* Y<sub>4</sub>Rh<sub>7</sub>Sn<sub>6</sub> (Im-3m): r²SCAN bulk modulus 127 GPa
* Ca3Zn2Ga (P-3m1): r²SCAN bulk modulus 39 GPa
* HfNbSi (P4/nmm): r²SCAN bulk modulus 166 GPa
* MnPt<sub>4</sub> (C2/m): r²SCAN bulk modulus 233 GPa
* Sr2AuO2F (R-3m): r²SCAN bulk modulus 58 GPa
* Zn<sub>3</sub>(AsO<sub>4</sub>)<sub>2</sub> (P2<sub>1</sub>/c): r²SCAN bulk modulus 74 GPa
* SrPtAuAl<sub>2</sub> (P4/nmm): r²SCAN bulk modulus 94 GPa
* ScZn<sub>2</sub>Sn<sub>2</sub> (Cmcm): r²SCAN bulk modulus 76 GPa
* V<sub>3</sub>Ga (Cmcm): r²SCAN bulk modulus 158 GPa
* FeGe<sub>2</sub>O<sub>4</sub> (Imma): r²SCAN+U bulk modulus 139 GPa
* SrTb<sub>2</sub>O<sub>4</sub> (Pnma): r²SCAN bulk modulus 117 GPa
* MgFe(SeO<sub>4</sub>)<sub>2</sub> (I-4m2): r²SCAN+U bulk modulus 94 GPa